Calculated properties

[DFT-r2SCAN] diamond (carbon), substitutional yttrium, in its lowest form at each charge: algebraically smallest eigenvalue of Pij, the elastic dipole tensor, in the 0 charge state (positive if the crystal expands) = 34.8 eV, P2 (q = 0), elastic dipole tensor eigenvalue with P1 ≤ P2 ≤ P3 (positive for expansion) = 47.3 eV, P1 in the 0 charge state (elastic dipole principal values ordered P1 ≥ P2 ≥ P3, positive for dilatation of the crystal) = 64.8 eV
[LC-ωPBE-D3(BJ)/SMD//B3LYP-D4] reaction [Al(OH)₃–NH₂]⁻(aq) + H₃PO₄(aq) (Al–N cleavage, cluster model of AlN in alkali), 3 further explicit waters, etchant at 1 mol/L, a path on which the metal first binds the new group (remark: this method missed its lab check; the change with temperature is unreliable; the metal has fewer neighbors than in many solids, so may react far more easily than its film; the metal may hold too few waters; ωB97M-V's barriers on metals are below measured ones): log₁₀(k_TST/s⁻¹) per bond (80 °C, [etchant] = 1 M) = 9.3, log₁₀(k_TST/s⁻¹) per bond (160 °C, [etchant] = 1 M) = 10.2
[PBEsol ΔSCF on r2SCAN+rVV10 geometries] adsorbate-free β-Si₃N₄(0001), surface Si atom (bonded to 3 N, and to Cl of the adsorbate; 0.2 Å below the adsorbate-free surface's top heavy atom) beside reacted SiCl4 (split into Cl3Si (on N and Si) and Cl (on Si)), coverage 0.67 per nm² (remark: its lab check passed, but had no case like this; the surface is metastable, as it has a lower form; other products may be lower): EB(Si 2p3/2) (adsorbate-free surface E_vac = 0, calibrated to one experimental line) = 107.86 eV, binding energy offset of the silicon 2p3/2 photoemission peak from the substrate's own peak = 1.13 eV
[HSE06 (partly with r2SCAN force constants) + T-matrix and Boltzmann transport] rock-salt magnesium monoxide, lithium-for-magnesium substitution, charge -1, no free-carrier scattering, 1e20 defects/cm³ (remark: the same calculation in r2SCAN missed its lab check on dopants that give free carriers; the defect's scattering is probably a little low): average phonon-defect scattering rate at 2 THz = 0.098 ns⁻¹, average phonon-defect scattering rate at 3 THz = 0.38 ns⁻¹, average phonon-defect scattering rate at 4 THz = 1.1 ns⁻¹, average phonon-defect scattering rate at 6 THz = 6.6 ns⁻¹, average phonon-defect scattering rate at 8 THz = 47 ns⁻¹, average phonon-defect scattering rate at 12 THz = 90 ns⁻¹
[ωB97M-V//ωB97X-D3(BJ)] gaseous FeBr2(CO), name: dibromo(carbonyl)iron (remark: not checked against measurements; the double hybrid and the other functionals disagree): electron affinity at the fixed neutral geometry = 1.84 eV
[harmonic transition-state theory on rev-vdW-DF2] the reaction SiHCl3* → SiCl3* + H* on Ni/Si-terminated NiSi(111) precovered with 2.6 Si per nm², 1.16 nm² cell (remark: this method missed its lab check on clean surfaces' barriers; may be too fast, as any rise to the separated fragments isn't counted): log10 kf(200 °C) in s⁻¹ = 7.6, log10 kf(300 °C) in s⁻¹ = 8.3, log10 kf(400 °C) in s⁻¹ = 8.8, log10 γ at 300 °C, γ = reaction probability per gas-surface collision = -4.5
[DFT-r2SCAN] HfMoP (space group P-62m), r2SCAN structure: areal ballistic conductance for transport normal to the (0001) plane = 0.373 ×10¹⁵ S/m², areal ballistic conductance for transport normal to the (10-10) plane = 0.219 ×10¹⁵ S/m², areal ballistic conductance for transport normal to the (11-20) plane = 0.219 ×10¹⁵ S/m², areal ballistic conductance for transport normal to the (10-11) plane = 0.344 ×10¹⁵ S/m²
[RPBE on r2SCAN geometries] Si(100)-(2×1), with one H on each dimer atom, recoil ejection of H from the surface, kick along the outward normal to the H atom, which has 1 H-Si bond to the surface and is outermost, 1.18 nm² cell at 0 K (remark: the same calculation in r2SCAN missed its lab check on differences between elements' cohesive energies): energy required to fully detach neutral H without re-optimisation of any atomic positions = 3.35 eV
[DFT-PBEsol] wurtzite Al0.75Sc0.25N with Si on 2.08% of the cation sites and C on 2.08% of the anion sites, stress-free, one quasi-random Al35Sc12SiCN47 cell (remark: the same calculation in r2SCAN+rVV10 missed its lab check): kt^2 = 18.9 %
[transition-state theory on r2SCAN+rVV10] amorphous MoO₃ slab with a surface OH density of 4.1 per nm², modeling the native oxide on molybdenum, HfCl4 adsorbed, 1.46 nm² cell (remark: not checked against measurements; one patch of a glass that a learned potential made): Arrhenius activation energy of molecular desorption at 250 °C = 1.03 eV, log10 of the frequency factor for molecular desorption in s⁻¹ at 250 °C = 17.3, log10(k_des/s⁻¹) for molecular desorption at 150 °C = 5.0, log10(k_des/s⁻¹) for molecular desorption at 250 °C = 7.4, log10(k_des/s⁻¹) for molecular desorption at 350 °C = 8.9, log10(k_des/s⁻¹) for molecular desorption at 450 °C = 10.1
[ωB97M-V//ωB97X-D3(BJ)] gas-phase dissociative ionization e⁻ + Ti(C5Me5)(OMe)2 → Ti(OMe)2⁺ + C5Me5 + 2 e⁻ (remark: not checked against measurements): thermochemical threshold at 0 K = 10.24 eV
[scalar-relativistic LDA] an isolated pair of neutral Fe and Rh atoms, lowest electronic state found, spin-unrestricted (remark: unlike r2SCAN's): twice the total spin projection (2S_z) at 0.9 Å = 1, twice the total spin projection (2S_z) at 1.4 Å = 1